Fe₃InSi₂ in P6/mmm, (112̄1) surface
functional: r²SCAN
electron work function: 4.18 eV

Ba2Tl3Sn in Cm
functional: r²SCAN, for the best-conducting or the mean polarisation
remark: above a zero of ε1 at 0.51 eV that is too damped to count
first plasmon energy E_p (best-conducting or mean polarisation): 9.35 eV

PHS₂ in Pna2₁
functional: r²SCAN
cell volume per atom: 21.4 Å^3/atom

Ba3Ag3Zn in Cmcm
functional: phonons alone in r²SCAN, at 300 K
electron MFP at room temperature from r²SCAN: 3.1 nm

NaScHfO₄ in Pmc2₁
functional: HSE06, on the structure from r²SCAN
optical dielectric constant ε_∞ calculated with HSE06: 3.64

LiRhSnO₄ in Imma, (011) surface
functional: r²SCAN
surface energy γ: 1.04 J/m^2

LiNbO3-type ZnTiO₃
functional: r²SCANh
cell volume per atom: 10.2 Å^3/atom

YCo₉Si₂ in I4₁/amd
functional: r²SCAN
E_p,mid/E_p,max of the three principal plasma energies: 0.97
α_sol (flat surface): 36 %
daylight transmittance at a film thickness of 10 nm: 18 %
plasmonic quality factor −ε_1/ε_2 at 633 nm: 0.15
reflectance at 633 nm: 61 %
difference in %R between polarizations (λ = 633 nm): 1 points

CaPdIn₄ in Cmcm, (010) surface
functional: r²SCAN+rVV10
surface energy γ: 0.99 J/m^2

Ca2AlPN4 in Pmmn, (001) surface
functional: r²SCAN
surface energy γ: 1.09 J/m^2

LaNi₂In₂ in C2/m
functional: r²SCAN
electrical resistivity due to phonon scattering at room temperature in the direction of highest conductivity (r²SCAN plus any spin-orbit coupling correction): 20.59 μΩ·cm

SrPdIn₂ in Cmcm
functional: r²SCAN
λ_ep⟨(ħω)²⟩ in r²SCAN, including any correction for spin–orbit coupling: 45 meV²
logarithmic average phonon frequency ω_log in r2SCAN, including any spin-orbit correction: 9.3 meV
μ₀H_c(0 K): 0 mT

Ag₅B₃ in I4/mcm, (105) surface
functional: r²SCAN
remark: perhaps lowered by a distortion
surface energy γ: 0.45 J/m^2

Ag₂MgSnS₄ in P4̄2m
functional: DD-RSH-CAM with spin-orbit coupling
calculated bandgap difference (lowest direct − fundamental, DD-RSH-CAM): 0.00 eV

Ti₂ZnC MAX phase
functional: r²SCAN
magnetic moment per atom: 0.00 μB/atom

NdCuAl₃ in I4mm
functional: r²SCAN
modulus of rigidity: 59 GPa
elastic modulus (E): 146 GPa

Sr₂W₂N₅ in C2/m, gap: HSE06, wavelength: 365, period: 100, width: 30, height: 150
functional: Meep, on r²SCAN
extinction ratio of the wire grid at 365 nm: 9.6 dB
wire-grid transmission for the passed polarisation at 365 nm: 79 %

HfZr2N4 in Pnma
functional: r²SCAN
magnetic moment per atom: 0.00 μB/atom

stannite-type Cu₂MgSnS₄
functional: r²SCAN+rVV10
magnetic moment per atom: 0.00 μB/atom

LiZn₂GaS₄ in I4̄2m, (102) surface
functional: r²SCAN
ionisation energy: 6.21 eV

La₄SiO₂ in R3̄m, (112̄3) surface
functional: r²SCAN+rVV10
electron work function: 2.47 eV

VMnGa5 in Cmmm, j: 1.0, double counting: fixed, bands: r2scan, kelvin: 600
functional: r²SCAN+DMFT at 600 K with J = 1 eV and a fixed double counting, paramagnetic, with an assumed rate for phonons
paramagnetic ρ_DMFT(600 K): 178 μΩ·cm
thermopower S (DMFT, PM phase, 600 K): 7 uV/K

β-MgMoO₄ in C2/m, gap: G0W0, wavelength: 589, thickness: 500
functional: r²SCAN with independent particles and G0W0's gap, where absorption reaches 1 per μm
remark: by direct transitions alone, 0.12 eV above the indirect gap
E(α = 1 μm⁻¹): 6.88 eV

RbInO2 in R-3m
functional: DD-RSH-CAM with spin-orbit coupling
calculated bandgap: 4.95 eV